DFT results

Compound  Space group  Method  Result  measured
YAlO$_3$  P3m1  PBE  crystal density 4.310 g/cm³; average nearest-neighbour interatomic distance 1.959 Å; lattice constant a 3.326 Å; length of lattice vector c 6.591 Å; avg. NN distance at the Al site (7 neighbors) 2.438 Å  YAlO3 (orthorhombic perovskite, Pnma): density = 5.35 g/cm³
yttrium tantalate  P4/nbm  PBEsol  crystal density 7.760 g/cm³; average nearest-neighbour interatomic distance 1.966 Å; lattice constant a 5.309 Å; length of lattice vector c 5.070 Å; avg. NN distance at the Y site (6 neighbors) 2.332 Å  YTaO4 (phase not stated): density = 7.5 g/cm³ (Nb-activated phosphor)